formula, space group, case, theory, net magnetization [Bohr magnetons per atom]
intermetallic Cu₂CoAl, "P3̄m1, #164", "ε = +1.5% along [0001], all other strain components zero", DFT (PBEsol), 0.00
intermetallic Fe₆PtAu, "P4/mmm, #123", "ε_[110] = +1.5%, uniaxial", r2SCAN meta-GGA, 2.20